SnGe3Se2Te2 [R3m] by rev-vdW-DF2 → volume 26.4 Å³/atom